Calculated properties

| compound | symmetry | functional | result |
|---|---|---|---|
| C9H9CuIN3 | P-1 | r2SCAN+rVV10 | elastic modulus c45 0.1 GPa; elastic modulus c46 -1.4 GPa; elastic modulus c56 0.9 GPa |
| Ni5(SeO3)4Cl2 | P-1 | r2SCAN+U | heat of formation -1.08 eV atom⁻¹ |
| (NH3OH)2SiF6·2H2O | C2/c | r2SCAN+rVV10 | average electron effective mass 1.10 m0 |
| NbSnBi | Fddd | DFT (r2SCAN) | elastic modulus c44 62.2 GPa; elastic modulus c55 73.3 GPa; elastic modulus c66 60.4 GPa |
| ZrAlSb2 | Amm2 | DFT (r2SCAN) | electronic density of states N(EF) with SO coupling 0.28 per eV per atom |
| TaPd2Se3 | P2_1/m | r2SCAN+rVV10 | unscreened free-carrier plasma energy ħω_p 1.88 eV; minimum Drude plasma frequency over polarization directions 0.98 eV; lowest volume plasmon energy Ep 18.88 eV; solar absorptance αs (opaque) 61 %; visible light transmittance of a 10 nm film 37 %; bandwidth of hyperbolic dispersion 0.07 eV |
| Pd5CuAu6 | Cmmm | DFT (r2SCAN) | mean Bader atomic volume of palladium 15.0 Å³; mean Bader atomic volume of copper 11.1 Å³; mean Bader atomic volume of gold 17.7 Å³ |
| MgRhAl5 | P4/mmm | DFT (r2SCAN) | modulus of rigidity 42.3 GPa; Young's modulus E 111 GPa; Poisson ratio 0.31; ρ_calc 3.70 g/cm3; B 97.6 GPa; Ranganathan–Ostoja-Starzewski anisotropy index 1.5 |
| C15H13ClN2O2 | Cc | r2SCAN+rVV10 | nitrogen 2p occupation number per atom 3.3; occupied N 2p band center relative to the valence band maximum -5.46 eV; chlorine 3p occupation number per atom 5.1; occupied Cl 3p band center relative to the valence band maximum -3.81 eV |
| K2Cr2GeSe6 | C2/m | r2SCAN+rVV10 | TN 29 K; mean-field transition temperature TMF 115 K; TCW -1.9 K; width of the magnon spectrum 40 meV; maximum magnon velocity 6.0 km/s |
| Ba2SrPuO6 | P2_1/c | r2SCAN+U | oxygen 2p occupation number per atom 4.9; occupied O 2p band center relative to the valence band maximum -2.36 eV |
| Pd5InBi2 | I4/mmm | DFT (r2SCAN) | heat of formation -0.29 eV atom⁻¹ |
| CsTlAg2I4 | I222 | r2SCAN+rVV10 | heat of formation -0.70 eV atom⁻¹ |
| K2CuNbSe4 | Fddd | r2SCAN+rVV10 | elastic modulus c44 4.5 GPa; elastic modulus c55 6.3 GPa; elastic modulus c66 13.3 GPa |
| Ag3Au3Zn2 | Cmcm | DFT (r2SCAN) | heat of formation -0.09 eV atom⁻¹ |
| Cr2P5O16 | P2/c | r2SCAN+U | mean Bader charge on chromium atoms 2.13 e; mean Bader charge on phosphorus atoms 3.90 e; mean Bader charge on oxygen atoms -1.48 e |